Simulation summary

With PBEsol+DMFT, we obtain for TiMnPt2 (space group P4/mmm) a highest long-lived on-site d-electron moment in the paramagnetic (PM) phase of 2.888 μB and a highest instantaneous on-site magnetic moment of the d electrons of 3.242 μB. Calculations on orthorhombic NiIr2Cu3 (space group Pmmm) with PBEsol+DMFT yield a highest long-lived on-site d-electron moment in the paramagnetic (PM) phase of 0.137 μB, a highest instantaneous on-site magnetic moment of the d electrons of 1.060 μB and a quasiparticle mass enhancement factor m*/mb of 1.110. Calculations on tetragonal Na2SiMoN4 (space group I-4) with PBEsol+DMFT yield a highest long-lived on-site d-electron moment in the paramagnetic (PM) phase of 0.000 μB and a highest instantaneous on-site magnetic moment of the d electrons of 1.652 μB. Calculations on BaIrRh2In4 (space group R-3m) (+4.5% biaxial strain in the (11-20) plane) with PBEsol+DMFT yield a highest long-lived on-site d-electron moment in the paramagnetic (PM) phase of 0.065 μB, a highest instantaneous on-site magnetic moment of the d electrons of 1.144 μB and a quasiparticle mass enhancement factor m*/mb of 1.061. Calculations on monoclinic C6H14Cl4CoN2 (space group P2_1/c) with PBEsol+DMFT yield a highest long-lived on-site d-electron moment in the paramagnetic (PM) phase of 2.867 μB and a highest instantaneous on-site magnetic moment of the d electrons of 2.891 μB. With PBEsol+DMFT, we obtain for tetragonal CoPtMn2 (space group I-4m2) a highest long-lived on-site d-electron moment in the paramagnetic (PM) phase of 3.717 μB and a highest instantaneous on-site magnetic moment of the d electrons of 3.849 μB. Calculations on rhombohedral MnCoF6 (space group R-3) with PBEsol+DMFT yield a highest long-lived on-site d-electron moment in the paramagnetic (PM) phase of 2.961 μB and a highest instantaneous on-site magnetic moment of the d electrons of 3.078 μB. With PBEsol+DMFT, we obtain for rhombohedral Cr2Te3 (space group R-3) a highest long-lived on-site d-electron moment in the paramagnetic (PM) phase of 3.315 μB and a highest instantaneous on-site magnetic moment of the d electrons of 3.554 μB. With PBEsol+DMFT, we obtain for tetragonal V2CrIr9 (space group P4/mmm) a highest long-lived on-site d-electron moment in the paramagnetic (PM) phase of 1.428 μB, a highest instantaneous on-site magnetic moment of the d electrons of 2.449 μB and a quasiparticle mass enhancement factor m*/mb of 1.668. With PBEsol+DMFT, we obtain for tetragonal SrNi2SiGe (space group I4mm) a highest long-lived on-site d-electron moment in the paramagnetic (PM) phase of 0.065 μB, a highest instantaneous on-site magnetic moment of the d electrons of 0.975 μB and a quasiparticle mass enhancement factor m*/mb of 1.182. With PBEsol+DMFT, we obtain for tetragonal Pt3PdNi4 (space group P4mm) a highest long-lived on-site d-electron moment in the paramagnetic (PM) phase of 0.504 μB, a highest instantaneous on-site magnetic moment of the d electrons of 1.068 μB and a quasiparticle mass enhancement factor m*/mb of 1.796. Calculations on KZnCoH6 (space group P312) (at 5 GPa) with PBEsol+DMFT yield a highest long-lived on-site d-electron moment in the paramagnetic (PM) phase of 0.047 μB and a highest instantaneous on-site magnetic moment of the d electrons of 1.180 μB. Calculations on tetragonal MnFe2Ni (space group P4/mmm) (-0.8% biaxial strain in the (001) plane) with PBEsol+DMFT yield a highest long-lived on-site d-electron moment in the paramagnetic (PM) phase of 1.063 μB, a highest instantaneous on-site magnetic moment of the d electrons of 2.152 μB and a quasiparticle mass enhancement factor m*/mb of 2.255. With PBEsol+DMFT, we obtain for tetragonal MoPt2Cd (space group P4/mmm) a highest long-lived on-site d-electron moment in the paramagnetic (PM) phase of 0.066 μB, a highest instantaneous on-site magnetic moment of the d electrons of 1.785 μB and a quasiparticle mass enhancement factor m*/mb of 1.080. Calculations on tetragonal TiLiAu (space group I4mm) with PBEsol+DMFT (remark: not the ground state) yield a highest long-lived on-site d-electron moment in the paramagnetic (PM) phase of 0.643 μB, a highest instantaneous on-site magnetic moment of the d electrons of 1.803 μB and a quasiparticle mass enhancement factor m*/mb of 1.681. With PBEsol+DMFT, we obtain for Zr6AlCrO2 (space group Amm2) a highest long-lived on-site d-electron moment in the paramagnetic (PM) phase of 0.735 μB, a highest instantaneous on-site magnetic moment of the d electrons of 2.252 μB and a quasiparticle mass enhancement factor m*/mb of 1.171.